Simulation summary

- β-Si3N4, lanthanum substituting for silicon (LaSi), q = -1, La relaxed into a vacancy–La_i-like complex, phonon–electron scattering omitted, n_def = 1 × 10^20 cm^-3, directional avg.: HSE06 (partly with r2SCAN force constants) + T-matrix and Boltzmann transport (remark: the same calculation in r2SCAN missed its lab check on dopants that give free carriers; the defect's scattering is probably a little low; this method makes the pure crystal's conductivity far too high) lattice thermal conductivity at 200 K 69.4 W/(m K), lattice thermal conductivity at 400 K 46.8 W/(m K), lattice thermal conductivity at 600 K 36.8 W/(m K)
- amorphous HfSiO4, one Ar atom, at one cell's lowest site, centred 2.76 Å from the nearest atom of the undisturbed glass, closest contact Ar to O 2.81 Å: r2SCAN on r2SCAN+rVV10 geometries (remark: not checked against measurements; a learned potential made the glass) solution energy (from the free gas, negative if bound) 0.23 eV
- amorphous Al2O3 with 7.2 OH per nm², reaction O-H* + SiCl4 → O-SiCl3* + HCl, 1.11 nm² cell: optB88-vdW//r2SCAN+rVV10 (remark: r2SCAN+rVV10 missed its lab check on barriers; a higher saddle may lie on the way; includes a surface proton's move; one patch of a glass that a learned potential made; other bonds change too; the slab has a lower form) activation barrier (from the adsorbed state) 0.17 eV
- clean cobalt (0001) surface, reaction MoCl5 → MoCl5* (between the inhibitors) at a full inhibitor layer of acetylacetone (enol) (bound by Hacac → C5H7O2* + ½ H2; 2.7 per nm²), surface cell area 1.47 nm²: r2SCAN+rVV10 (remark: not checked against measurements; the adsorbed precursor is ionized, so this holds only at about one per cell; the inhibitors move aside, over an unknown barrier; the top may be a constrained point on the way into the layer) activation barrier (from the adsorbed state) 1.64 eV